Calculated properties

Calculations on thermal ALD of Ru on Ru(0001) from Ru(PF3)5, then CH3CH2I, then H2 (doses: 10 Pa for 2 s then 100 Pa for 10 s then 100 Pa for 10 s, with 5 s purges) with a mean-field microkinetic model on rev-vdW-DF2 (worse than guessing on published processes) (remark: this model missed its lab check; no growth of Ru, with solid C favoured; that may be false, as this functional puts deposition too far uphill) yield a net growth per cycle (GPC) of Ru at 100 °C of 0.00 atoms/nm², a net growth per cycle (GPC) of Ru at 200 °C of 0.00 atoms/nm², a net growth per cycle (GPC) of Ru at 300 °C of 0.00 atoms/nm² and a net growth per cycle (GPC) of Ru at 400 °C of 0.00 atoms/nm².